According to r2SCAN+D3(BJ), Pt2Te3 [R-3m] has an a-axis length of 4.012 Å and a lattice parameter c of 51.32 Å. In the lab, it shows a = 4.003, c = 50.89 Å (rhombohedral, hexagonal axes).

According to DFT (LDA), monoclinic RbNaZnS2 [C2/c] has a theoretical largest gap near E_F of 2.055 eV and a theoretical gap between the highest occupied and lowest unoccupied levels of 2.055 eV.

At the DFT-r2SCAN level, an Al atom occupying a Cd lattice site (AlCd) in rhombohedral CdHg2Zn2S5 [R3m] (1 out of 4) shows an a-axis length of 3.973 Å, a lattice parameter c of 50.40 Å, a mean dopant-site bond length (CN = 4) of 2.279 Å and a lattice volume change on a per-atom basis of -0.990 %.

According to DFT-HSE06, orthorhombic WO3 [Pbcn] has a theoretical largest gap near E_F of 2.876 eV and a theoretical gap between the highest occupied and lowest unoccupied levels of 2.876 eV. In experiments on WO3 (P21/c), the band gap is 2.75 eV (crystalline).

According to DFT-HSE06, the trigonal Ta3W4Mo2 (0001) surface [P-3m1] (film 16.5 angstroms in thickness) (remark: doubtful: it includes the strain energy of another functional's geometry) has an E_surf of 3.67 J m⁻².

At the DFT-PBEsol level, the hexagonal La3CoAl3Si2 (10-10) surface [P-62m] (film 6.1 angstroms in thickness) shows a WF of 3.11 eV.

According to BEEF-vdW, the tetragonal Sc4AsS3 (100) surface [I4/mmm] (film 13.1 angstroms in thickness) has a WF of 3.34 eV.

At the DFT (LDA) level, rhombohedral Ti5Mo2C7 [R-3m] shows an electronic DOS in a window of about ±0.4 eV centered on the Fermi energy of 0.292 states/eV per atom.

According to DFT-r2SCAN, the orthorhombic NiGe (001) surface [Pnma] (film 5.7 angstroms in thickness) has a WF of 4.48 eV.

According to DFT-PBEsol, a Zn atom occupying a Fe lattice site (ZnFe) (site 2 of 3) in monoclinic Hf6Fe5Rh [C2/m] (1 out of 10) has an electronic DOS in a window of about ±0.4 eV centered on the Fermi energy of 0.642 states/eV per atom, a spin polarization near the Fermi level of 24.83 %, a total spin magnetic moment of the cell of 1.939 μB and a largest atomic spin magnetic moment of 0.433 μB.

According to SOGGA, the (100) surface of Y4SiAs2Se [I-4m2] (14.3 Å film) has a WF of 3.86 eV.

According to rVV10, neutral antisite S on the Sn sublattice (SSn) (site 1 of 2) in monoclinic TiSn2PtS8 [P2/m] (24 atoms per supercell) has an electronic DOS in a window of about ±0.4 eV centered on the Fermi energy of 0.224 states/eV per atom.

At the HISS+SOC level, a (311) surface slab of AuAl2 (approximately 13 Å thick, with Ga on the outermost Al sites) shows a WF of 4.81 eV.

At the DFT-HSE06 level, W substituting for V in Ti2V2GeSi [P4mm] (1 in 8) shows an electronic DOS in a window of about ±0.4 eV centered on the Fermi energy of 0.400 states/eV per atom.

At the DFT-r2SCAN level, hexagonal IrAl6Si2 [P-62m] shows a volume per atom of 16.0 Å³ per atom.

At the DFT-r2SCAN level, a neutral Pd vacancy defect (VPd) in tetragonal CaPd2In7 [I4/mmm] (30 atoms per supercell) shows an electronic DOS in a window of about ±0.4 eV centered on the Fermi energy of 0.372 states/eV per atom.